{"formula": "Al2CS", "sg": "I-42d, No. 122", "xc": "optB88-vdW", "formation energy per atom [eV atom⁻¹]": -0.81}
{"formula": "TiMoGe2Si2", "sg": "C2", "xc": "GGA-PBEsol", "formation energy per atom [eV atom⁻¹]": -0.45}
{"formula": "CrNi3S4", "sg": "P-43m, No. 215", "xc": "HSE06", "formation energy per atom [eV atom⁻¹]": -0.38}
{"formula": "Ca3VN3", "sg": "Cmcm, No. 63", "xc": "GGA-PBEsol", "formation energy per atom [eV atom⁻¹]": -1.18}
{"formula": "In2B3P4As", "sg": "R3m", "xc": "r²SCAN", "formation energy per atom [eV atom⁻¹]": 0.04}
{"formula": "Ta5TiC3", "sg": "P3m1, No. 156", "xc": "HSE06", "remark": "doubtful: it includes the strain energy of another functional's geometry", "formation energy per atom [eV atom⁻¹]": -0.78}
{"formula": "In3GaP4", "sg": "P3m1, No. 156", "xc": "GGA-PBEsol", "formation energy per atom [eV atom⁻¹]": -0.23}
{"formula": "ScZr2ZnN", "sg": "P4/mmm, No. 123", "xc": "PET-OMat-S (machine-learned potential)", "formation energy per atom [eV atom⁻¹]": -0.92}
{"formula": "CsBaBr3", "sg": "I4/mcm, No. 140", "xc": "SevenNet-0+D3(BJ) (machine-learned potential)", "formation energy per atom [eV atom⁻¹]": -2.28}
{"formula": "tungstyl chloride", "sg": "Pmc2_1, No. 26", "xc": "r²SCAN", "remark": "doubtful: it includes the strain energy of another functional's geometry", "formation energy per atom [eV atom⁻¹]": -1.79, "lab value": "WO2Cl2 (phase not stated): formation enthalpy -780 kJ/mol (298 K)"}
{"formula": "HfMoS4", "sg": "R3m", "xc": "optB88-vdW", "formation energy per atom [eV atom⁻¹]": -1.30}
{"formula": "IrCuAl2", "sg": "Fm-3m, No. 225", "xc": "SCAN", "formation energy per atom [eV atom⁻¹]": -0.78}
{"formula": "MgCdS2", "sg": "Pc, No. 7", "xc": "r²SCAN", "formation energy per atom [eV atom⁻¹]": -1.18}
{"formula": "Y2AlAg", "sg": "Fm-3m, No. 225", "xc": "WC", "formation energy per atom [eV atom⁻¹]": -0.39}
{"formula": "LuAuO", "sg": "P4/nmm, No. 129", "xc": "GGA-PBEsol", "formation energy per atom [eV atom⁻¹]": -2.23}
{"formula": "CuAlSiSe4", "sg": "I-4", "xc": "AM05", "formation energy per atom [eV atom⁻¹]": -0.52}
{"formula": "YScPtPd", "sg": "F-43m", "xc": "HSE06", "formation energy per atom [eV atom⁻¹]": -1.19}
{"formula": "Mg2ZnCu3", "sg": "R-3m", "xc": "HSE06", "formation energy per atom [eV atom⁻¹]": -0.17}
{"formula": "In3GaP3As", "sg": "Amm2, No. 38", "xc": "GAM", "formation energy per atom [eV atom⁻¹]": -0.14}
{"formula": "LaZrPd2Sb2", "sg": "P-3m1, No. 164", "xc": "SevenNet-0 (machine-learned potential)", "formation energy per atom [eV atom⁻¹]": -0.98}
{"formula": "Ba3B2Ti3O12", "sg": "P-62m, No. 189", "xc": "WC", "remark": "doubtful: it includes the strain energy of another functional's geometry", "formation energy per atom [eV atom⁻¹]": -3.01}
{"formula": "TaNbMo2P4", "sg": "Amm2", "xc": "BEEF-vdW", "formation energy per atom [eV atom⁻¹]": -0.77}
{"formula": "VFeCoIn", "sg": "F-43m, No. 216", "xc": "GGA-PBEsol", "remark": "not the ground state", "formation energy per atom [eV atom⁻¹]": 0.03}
{"formula": "K2PtP2", "sg": "Cmcm, No. 63", "xc": "SCAN", "remark": "doubtful: it includes the strain energy of another functional's geometry", "formation energy per atom [eV atom⁻¹]": -0.67}